Computed values

With revTPSS, we obtain for a nanosheet of CoI₃ (No. 12) (thickness 1 layer) a calculated band gap of 0.98 eV.

With BLYP, we obtain for MoCo3Al2 (P4/mmm) a calculated band gap of 0.00 eV.

Calculations on Ga₂IrBa(101̄0) (No. 194) (11.1 Å thick film) with hybrid DFT (HSE06) yield a calculated band gap of 0.00 eV.

Calculations on the (110) surface of Rh5CuAl4 (P4/mmm) (8.4 Å film) with HISS yield a calculated band gap of 0.00 eV.

With HSE06@PBE, we obtain for a nanosheet of SnGeSSe (No. 11) (thickness 1 layer) a calculated band gap of 1.39 eV.

Calculations on AgBO₂(100) (No. 15) (8.7 Å thick film) with hybrid DFT (HSE06) yield a calculated band gap of 2.70 eV.

Calculations on the (11-20) surface of NiAuSnSb (P3m1) (10.3 Å film) with DFT (PBEsol) yield a calculated band gap of 0.00 eV.

Calculations on PbCaBa(001) (No. 129) (8.4 Å thick film) with DFT (PBEsol) yield a calculated band gap of 0.30 eV.

With DFT (LDA), we obtain for As₄Sb₄TeSe₅ (No. 10) a calculated band gap of 0.00 eV.

Calculations on Ti₈Ge₄AlSnPb₂ (No. 12) with hybrid DFT (HSE06) yield a calculated band gap of 0.00 eV.

With DFT (PBEsol), we obtain for Sr6Zn5Al (Cmmm) a calculated band gap of 0.00 eV.

With DFT (PBEsol), we obtain for CuNiTe (No. 216) a calculated band gap of 0.00 eV.

With hybrid DFT (HSE06), we obtain for V₃Sc₂O₈ (No. 12) (remark: doubtful) a calculated band gap of 1.83 eV.

Calculations on Al₆ScZr (No. 225) with r2SCAN+rVV10 yield a calculated band gap of 0.00 eV.

Calculations on Sc6IrO12 (R-3) with HISS yield a calculated band gap of 2.91 eV.

Calculations on Zn₂Pt₂Ba(100) (No. 139) (6.5 Å thick film) with r2SCAN+SOC yield a calculated band gap of 0.00 eV.

Calculations on Ga₃PdMg₂ (No. 194) with hybrid DFT (HSE06) yield a calculated band gap of 0.00 eV.

Calculations on CuCs₂BrCl₆ (No. 139) with DD-RSH-CAM yield a calculated band gap of 1.80 eV.

With DFT (r2SCAN), we obtain for Sr4CaCdN2Bi2 (P4/mmm) a calculated band gap of 0.00 eV.

Calculations on Al₄Sc₅La(101) (No. 123) (13.2 Å thick film) with HISS yield a calculated band gap of 0.00 eV.

Calculations on GaAu₂BaGe(100) (No. 129) (6.9 Å thick film) with HSE12s+SOC yield a calculated band gap of 0.00 eV.

Calculations on RhZrAs (No. 216) with hybrid DFT (HSE06) yield a calculated band gap of 1.80 eV.

Calculations on K₃OBr(100) (No. 127) (14.5 Å thick film) with r2SCAN+D3(BJ)-ATM yield a calculated band gap of 0.88 eV.

With PBEsol+DMFT, we obtain for LiZn3Sc8Ni4 (I4/mmm) a calculated band gap of 0.00 eV.